formula	space group	system	method	remark	defect formation energy [eV]
Ba2Sc2O5	Ima2, No. 46	neutral Cu in an interstitial position (Cu_i), 36-atom supercell, referenced to the pure elements	DFT-HSE06	doubtful: it includes the strain energy of another functional's geometry	2.95
ZrTiW2Si8	C222, No. 21	neutral Ti antisite on the Si site (Ti_Si) (next to 5 Si, 1 Ti, 3 W and 1 Zr), 24-atom supercell, referenced to the pure elements	PET-OMAD-S (machine-learned potential)	-	0.55
Ir3B2	Fdd2, No. 43	neutral Ir antisite on the B site (Ir_B), Ir-rich environment, 30 atoms per supercell	DFT-PBEsol	-	4.44
Ti5In3	Cmmm, No. 65	neutral In self-interstitial (In_i), In-rich environment, 32 atoms per supercell	MACE-MPA-0 (machine-learned potential)	-	3.06
TiPtSe3Te	P3m1, No. 156	neutral Se antisite on the Te site (Se_Te), 24-atom supercell, referenced to the pure elements	rVV10	-	-0.21
CaNi4Sb2	P42/mnm, No. 136	neutral H in an interstitial position (H_i), 28-atom supercell, referenced to the pure elements	BLYP	doubtful: it includes the strain energy of another functional's geometry	0.06
CoAuAgSn2	P3m1, No. 156	neutral Au monovacancy (V_Au), 30-atom supercell, referenced to the pure elements	DFT-HSE06	doubtful: it includes the strain energy of another functional's geometry	0.10
InGaF6	P-31c	neutral In-on-Ga antisite, 48-atom cell, from the pure elements	optB88-vdW	doubtful: it includes the strain energy of another functional's geometry	0.64
Pt2Pd	I4/mmm, No. 139	neutral Pt monovacancy (V_Pt), Pd-rich environment, 27 atoms per supercell	optB88-vdW	doubtful: it includes the strain energy of another functional's geometry	0.73
Sn3GeO8	Cm, No. 8	neutral O monovacancy (V_O) (site 5 of 8), 36-atom supercell, referenced to the pure elements	r2SCAN+D3(BJ)	-	4.17
Sc4NiCu2Ga	R-3m, No. 166	neutral Ni antisite on the Ga site (Ni_Ga), 32-atom supercell, referenced to the pure elements	BEEF-vdW	doubtful: it includes the strain energy of another functional's geometry	0.12
InGa4P2Sb3	R3m	neutral Ga vacancy (site 1 of 4), 30-atom cell, from the pure elements	PET-MAD-S 1.6 (machine-learned potential)	-	2.22
Ag8Ga	I4/mmm	neutral Ag vacancy (next to 10 Ag and 2 Ga), 27-atom cell, Ga-rich	DFT-r2SCAN	-	0.66
Mn4ZnGaC2	P-6m2, No. 187	neutral Mn antisite on the Ga site (Mn_Ga), 32-atom supercell, referenced to the pure elements	DFT-r2SCAN	-	0.58
Sn2Ge5Se2Te5	Cm, No. 8	neutral Ge monovacancy (V_Ge) (site 1 of 5), 42-atom supercell, referenced to the pure elements	DFT-r2SCAN	doubtful	0.36
Ta2Zn3Al3	Pmmm, No. 47	neutral Zn antisite on the Al site (Zn_Al) (site 2 of 3), 32-atom supercell, referenced to the pure elements	DFT-r2SCAN	-	-0.04
Cu2ZnSiSe3Te	Cm	neutral Cu-on-Te antisite, 32-atom cell, from the pure elements	PBEsol+D3(BJ)	doubtful: it includes the strain energy of another functional's geometry	3.05
Ca2Pt4ZnSn3	P-4m2, No. 115	neutral Zn self-interstitial (Zn_i), 30-atom supercell, referenced to the pure elements	SG4	doubtful: it includes the strain energy of another functional's geometry	0.90
Ba4SSe3	R-3m, No. 166	neutral Se antisite on the S site (Se_S), 32-atom supercell, referenced to the pure elements	DFT-PBEsol	-	0.18
Sn7Si5	Pm, No. 6	neutral Sn monovacancy (V_Sn) (site 7 of 7), Si-rich environment, 24 atoms per supercell	DFT (LDA)	doubtful: it includes the strain energy of another functional's geometry	3.00
Sn2Ge3	I41, No. 80	neutral Ge antisite on the Sn site (Ge_Sn), Sn-rich environment, 30 atoms per supercell	DFT (LDA)	doubtful: it includes the strain energy of another functional's geometry	0.10
Cs2TlTiCl6	R-3, No. 148	neutral Tl self-interstitial (Tl_i), 30-atom supercell, referenced to the pure elements	DFT-PBEsol	-	1.29
Cu2Ti3O8	C2/m, No. 12	neutral Ti monovacancy (V_Ti) (site 2 of 2), 26-atom supercell, referenced to the pure elements	WC	not the ground state; doubtful: it includes the strain energy of another functional's geometry	12.68
TaNbW2S8	P-6m2, No. 187	neutral Ta monovacancy (V_Ta), 48-atom supercell, referenced to the pure elements	HSE06+D3(BJ)	doubtful: it includes the strain energy of another functional's geometry	6.54